Compound, Case, Method, "r(Co-O), bond formed, in the product geometry [Å]"
"silanol-terminated SiO2(101) in the α-cristobalite structure, α_OH = 4.9 OH/nm² (single silanols only)", "reaction Co(CO)3(NO) → Co(CO)2(NO)* + CO (neutral ligand's displacement), 1.63 nm² cell", r2SCAN+rVV10, 2.09